Q: What does DFT-PBE give for a sheet of InOCl (+2.4% biaxial strain in its plane)?
A: The CBM depth below vacuum is 5.4 eV.

Task: estimate the DFT-PBE result for a freestanding sheet of stannic selenide (SnSe2).
Answer: CBM depth below vacuum 5.6 eV

Q: What does RPBE give for a sheet of MoS2?
A: The CBM depth below vacuum is 4.3 eV.

Task: estimate the DFT-r2SCAN result for a freestanding sheet of molybdenum(IV) telluride (MoTe2) (+0.8% in-plane uniaxial strain perpendicular to the shortest lattice vector).
Answer: CBM depth below vacuum 4.0 eV

Q: What does DFT-PBE give for a freestanding sheet of ordered W0.75Mo0.25S2 (+1% in-plane uniaxial strain perpendicular to the shortest lattice vector)?
A: The CBM depth below vacuum is 3.8 eV.

Q: What does HSE06@PBE give for a sheet of GeBiSbTe4 (+3% uniaxial strain along a shortest lattice vector, other dimensions held) (remark: doubtful)?
A: The CBM depth below vacuum is 4.2 eV.

Task: estimate the DFT-r2SCAN result for a freestanding sheet of cadmium monosulfide (CdS).
Answer: CBM depth below vacuum 4.2 eV

Task: estimate the DFT (LDA) result for a freestanding sheet of BiGeInTe4 (in-plane strain: -1%, biaxial) (remark: doubtful).
Answer: CBM depth below vacuum 4.8 eV

Q: What does RPBE give for a freestanding sheet of HfPtS4?
A: The CBM depth below vacuum is 5.2 eV.

Task: estimate the HSE06@PBE result for a freestanding sheet of ordered MoS0.5Se1.5 (in-plane strain: +2.25%, biaxial) (remark: doubtful).
Answer: CBM depth below vacuum 3.6 eV

Task: estimate the DFT-r2SCAN result for a sheet of GaTe (+1.5% biaxial strain in its plane).
Answer: CBM depth below vacuum 3.8 eV

Task: estimate the r2SCAN+D3(BJ) result for a freestanding sheet of calcium dichloride (CaCl2) (+3% in-plane uniaxial strain perpendicular to the shortest lattice vector, other dimensions fixed).
Answer: CBM depth below vacuum 2.1 eV

Q: What does DFT-PBEsol give for a freestanding sheet of SeTeW (in-plane strain: -2.4%, biaxial)?
A: The CBM depth below vacuum is 3.5 eV.

Q: What does BLYP+SOC give for a sheet of GeSn3O4 (remark: doubtful)?
A: The CBM depth below vacuum is 2.5 eV.

Q: What does HSE06@PBE give for a freestanding sheet of SSeZr?
A: The CBM depth below vacuum is 4.6 eV.

Task: estimate the DFT-PBE result for a freestanding sheet of BiSbTe3 (in-plane strain: -1%, biaxial).
Answer: CBM depth below vacuum 4.1 eV

Q: What does DFT-PBEsol give for a sheet of YInSe2Cl2 (on the lattice of YInTe2Cl2) (remark: doubtful)?
A: The CBM depth below vacuum is 4.4 eV.

Task: estimate the DFT-HSE06 result for a freestanding sheet of diantimony triselenide (Sb2Se3).
Answer: CBM depth below vacuum 4.4 eV

Q: What does LAK give for a freestanding sheet of SSb2Te2 (in-plane strain: +0.75%, biaxial) (remark: doubtful)?
A: The CBM depth below vacuum is 5.2 eV.

Task: estimate the DFT-r2SCAN result for a freestanding sheet of germanium(II) selenide (GeSe) (in-plane strain: +3%, biaxial).
Answer: CBM depth below vacuum 3.6 eV

Q: What does HSE06@PBE give for a freestanding sheet of BiSb3Se3Te3 (+3% in-plane uniaxial strain perpendicular to the shortest lattice vector, other dimensions fixed) (remark: doubtful)?
A: The CBM depth below vacuum is 4.7 eV.

Task: estimate the DFT-HSE06 result for a sheet of Hf4S3Te3Se2 (+1% biaxial strain in its plane).
Answer: CBM depth below vacuum 4.8 eV

Q: What does DFT-PBEsol give for a sheet of Al2SeS (remark: doubtful)?
A: The CBM depth below vacuum is 4.0 eV.

Q: What does DFT-HSE06 give for a freestanding sheet of ordered InTe0.5Se0.5 (+2% in-plane uniaxial strain perpendicular to the shortest lattice vector, other dimensions fixed) (remark: doubtful)?
A: The CBM depth below vacuum is 4.0 eV.

Task: estimate the DFT-PBEsol result for a freestanding sheet of hafnium(IV) selenide (HfSe2) (in-plane strain: -1%, biaxial).
Answer: CBM depth below vacuum 5.6 eV

Task: estimate the DFT-HSE06 result for a sheet of In2SeS (remark: doubtful).
Answer: CBM depth below vacuum 4.1 eV

Task: estimate the DFT-PBEsol result for a freestanding sheet of tungsten(IV) sulfide (WS2).
Answer: CBM depth below vacuum 3.8 eV

Q: What does PBEsol+D3 give for a sheet of CaMg2I6?
A: The CBM depth below vacuum is 2.7 eV.

Task: estimate the DFT (LDA) result for a freestanding sheet of BiSbSnTe4.
Answer: CBM depth below vacuum 4.5 eV

Q: What does DFT-PBEsol give for a freestanding sheet of AlAs2B?
A: The CBM depth below vacuum is 3.7 eV.

Q: What does DFT-PBE give for a freestanding sheet of SSeW (remark: doubtful)?
A: The CBM depth below vacuum is 3.2 eV.

Q: What does DFT-PBE give for a freestanding sheet of SSeSn?
A: The CBM depth below vacuum is 5.2 eV.